{"compound": "LiLuNiPb", "space_group": "F-43m, cubic", "system": "+1.5% biaxial strain in the (001) plane, other dimensions held", "method": "MS2", "strain-induced change in total energy [meV/atom]": 4.056, "mean biaxial stress (tension positive) [GPa]": 2.924}
{"compound": "BaSrCo4P8", "space_group": "P4/mmm", "system": "+1% biaxial strain in the (001) plane", "method": "LDA", "remark": "doubtful", "strain-induced change in total energy [meV/atom]": 2.330}
{"compound": "Ba6SnO8", "space_group": "Fm-3m, cubic", "system": "+3% biaxial strain in the (001) plane, other dimensions held", "method": "rigid-ion Morse (force field)", "strain-induced change in total energy [meV/atom]": 15.34, "mean biaxial stress (tension positive) [GPa]": 3.604}
{"compound": "Zr3TiSe4", "space_group": "Fdd2, orthorhombic", "system": "-1.6% biaxial strain in the (100) plane", "method": "PET-OMAD-S (machine-learned potential)", "strain-induced change in total energy [meV/atom]": 6.873, "mean biaxial stress (tension positive) [GPa]": -3.664}
{"compound": "Co4PdCu", "space_group": "P-6, hexagonal", "system": "+1.6% uniaxial strain along [11-20]", "method": "EAM (force field)", "strain-induced change in total energy [meV/atom]": 1.309, "uniaxial normal stress (compression negative) [GPa]": 2.216}
{"compound": "La3AsS3", "space_group": "P21/m, monoclinic", "system": "+1.6% uniaxial strain along [001], other dimensions held", "method": "r²SCAN", "strain-induced change in total energy [meV/atom]": 2.221, "uniaxial normal stress (compression negative) [GPa]": 1.496}
{"compound": "RbMgCuTe2", "space_group": "I-4m2, tetragonal", "system": "+3% uniaxial strain along [110], other dimensions held", "method": "OFR2", "strain-induced change in total energy [meV/atom]": 2.975, "uniaxial normal stress (compression negative) [GPa]": 1.187}
{"compound": "CrPt", "space_group": "Pmma, orthorhombic", "system": "-3% biaxial strain in the (001) plane, other dimensions held", "method": "SevenNet-l3i5 (machine-learned potential)", "strain-induced change in total energy [meV/atom]": 50.30, "mean biaxial stress (tension positive) [GPa]": -20.68}
{"compound": "Mg4Zn3CdSe8", "space_group": "C2, monoclinic", "system": "+4.5% uniaxial strain along [001]", "method": "MACE-MPA-0 (machine-learned potential)", "strain-induced change in total energy [meV/atom]": 7.925, "uniaxial normal stress (compression negative) [GPa]": 2.140}
{"compound": "SrSn3Ti4O12", "space_group": "Amm2, orthorhombic", "system": "-1.5% uniaxial strain along [010], other dimensions held", "method": "PET-OMat-S (machine-learned potential)", "strain-induced change in total energy [meV/atom]": 1.643, "uniaxial normal stress (compression negative) [GPa]": -2.497}
{"compound": "TiPt8", "space_group": "I4/mmm, tetragonal", "system": "+1% uniaxial strain along [001]", "method": "EAM (force field)", "strain-induced change in total energy [meV/atom]": 0.555, "uniaxial normal stress (compression negative) [GPa]": 1.135}
{"compound": "In2Al3P5", "space_group": "R3m, rhombohedral", "system": "-1% biaxial strain in the (0001) plane", "method": "PET-MAD-S 1.6 (machine-learned potential)", "strain-induced change in total energy [meV/atom]": 2.142, "mean biaxial stress (tension positive) [GPa]": -1.597}
{"compound": "Sc2AgZn", "space_group": "Pmma, orthorhombic", "system": "+0.5% biaxial strain in the (001) plane", "method": "MACE-MPA-0 (machine-learned potential)", "strain-induced change in total energy [meV/atom]": 0.428, "mean biaxial stress (tension positive) [GPa]": 0.695}
{"compound": "C10H7N3", "space_group": "P-1, triclinic", "system": "+2.4% biaxial strain in the (010) plane", "method": "r2SCAN+D3(BJ)", "strain-induced change in total energy [meV/atom]": 0.750, "mean biaxial stress (tension positive) [GPa]": 0.501}
{"compound": "strontium pyrotantalate", "space_group": "Cmc21, orthorhombic", "system": "+1.5% uniaxial strain along [010], other dimensions held", "method": "PBEsol", "strain-induced change in total energy [meV/atom]": 1.431, "uniaxial normal stress (compression negative) [GPa]": 2.708}
{"compound": "Fe6PtPdNi2", "space_group": "P4mm, tetragonal", "system": "-3% biaxial strain in the (001) plane", "method": "MACE-MPA-0 (machine-learned potential)", "strain-induced change in total energy [meV/atom]": 6.090, "mean biaxial stress (tension positive) [GPa]": -3.106}
{"compound": "calcium pyroniobate", "space_group": "C2/m, monoclinic", "system": "-1% biaxial strain in the (001) plane", "method": "MACE-MPA-0 (machine-learned potential)", "strain-induced change in total energy [meV/atom]": 0.993, "mean biaxial stress (tension positive) [GPa]": -0.965}
{"compound": "Heusler FeCo2Ge", "system": "-2% biaxial strain in the (110) plane", "method": "SevenNet-l3i5 (machine-learned potential)", "strain-induced change in total energy [meV/atom]": 6.703, "mean biaxial stress (tension positive) [GPa]": -4.789}
{"compound": "A15 trimolybdenum silicide", "system": "-1.5% biaxial strain in the (001) plane", "method": "PBEsol", "strain-induced change in total energy [meV/atom]": 12.17, "mean biaxial stress (tension positive) [GPa]": -9.058}
{"compound": "RuRh", "space_group": "P-3m1, trigonal", "system": "+3% uniaxial strain along [11-20]", "method": "MACE-MPA-0 (machine-learned potential)", "strain-induced change in total energy [meV/atom]": 16.68, "uniaxial normal stress (compression negative) [GPa]": 12.02}
{"compound": "wolframite-type indium vanadate", "system": "-1% biaxial strain in the (100) plane", "method": "CHGNet 0.3.0 (machine-learned potential)", "strain-induced change in total energy [meV/atom]": 1.183, "mean biaxial stress (tension positive) [GPa]": -1.653}
{"compound": "TaRuCo2", "space_group": "P4/mmm, tetragonal", "system": "+2.4% uniaxial strain along [100]", "method": "PET-OMAD-S (machine-learned potential)", "strain-induced change in total energy [meV/atom]": 4.938, "uniaxial normal stress (compression negative) [GPa]": 5.255}
{"compound": "D023 MnPd3", "space_group": "I4/mmm, tetragonal", "system": "-1% biaxial strain in the (100) plane", "method": "CHGNet 0.3.0 (machine-learned potential)", "strain-induced change in total energy [meV/atom]": 0.619, "mean biaxial stress (tension positive) [GPa]": -0.618}
{"compound": "Bi2Ge3O9", "space_group": "P63/m", "system": "-3.6% biaxial strain in the (11-20) plane", "method": "PET-OMAD-S+D3(BJ) (machine-learned potential)", "strain-induced change in total energy [meV/atom]": 15.55, "mean biaxial stress (tension positive) [GPa]": -5.176}